Calculated properties

r2SCAN + spin-orbit coupling gives cobalt hafnium bromide (CoHf₆Br₁₅) (space group #229) a conduction spin splitting coefficient α of 0.00 eV Å.
r2SCAN + spin-orbit coupling predicts that MoO3 (space group Pm-3m) has a conduction spin splitting coefficient α of 0.00 eV Å.